First-principles data

## LiYSe2 in R-3m, electrons
HSE06 with spin–orbit coupling results
thermoelectric power at 600 K and a carrier density of 1e+18 cm⁻³: -599 μV K⁻¹
thermoelectric power at 600 K and a carrier density of 1e+19 cm⁻³: -401 μV K⁻¹
thermoelectric power at 600 K and a carrier density of 1e+20 cm⁻³: -211 μV K⁻¹
thermoelectric power at 600 K and a carrier density of 1e+21 cm⁻³: -69 μV K⁻¹

## BaCaVO(PO₄)₂ in P2₁/c
r2SCAN+U and HSE06 results
wavenumber of the highest-lying longitudinal polar phonon: 1195 cm-1